Pt4Ni2CuAgAl8 in Imm2 was studied in DFT (PBE), where its average distance between Ag and its 14 nearest neighbours equals 2.849 Å.